Computed values

Q: What does r²SCAN give for a (001) slab of PdNi5Nb2 in P21/m (spin polarization neglected)?
A: The work function is 4.86 eV.

Task: estimate the PBEsol result for a (102) slab of FeReB4 in Pmma.
Answer: work function 5.09 eV

Task: estimate the r²SCAN result for the (30-34) surface of Ca6RhCu3Zn2As6 in P-62m.
Answer: work function 3.65 eV

Q: What does r²SCAN give for a (0001) slab of In4Hf8N5 in P-6m2?
A: The work function is 4.04 eV.